Computed values

GGA-PBEsol predicts that Zr4Ni4GeSi3 (space group Pm) has an average first-shell bond length around the Zr site of 2.880 angstrom.